When Ge on Si's site next to interstitial Cl in diamond cubic Si [Fd-3m] (charge +1, C1 symmetry, local vibrational mode: the only one, an asymmetric Si-Cl-Si stretch) is calculated with RPBE at r²SCAN's lattice (remark: may depend on the cell's size and k-points), the harmonic vibrational wavenumber is 524 cm⁻¹.
We ran rev-vdW-DF2 on the band of the antisymmetric Si-O stretch of O bonded to two Si (the higher in wavenumber of 2 such; one mode per cell) at the reacting site after the step O-H* + O-SiH3* → (O)2SiH2* + H2 (earlier: SiH3(NiPr2) binds at O-H and loses NiPr2 as HNiPr2) on amorphous SiO2 with 4.1 OH per nm² (1.5 nm² cell) (remark: such values missed their lab check in r2SCAN+rVV10; one small patch, and a learned potential made the glass; the product may have lower forms) and found that its ω$_{harm}$ is 1048 cm⁻¹.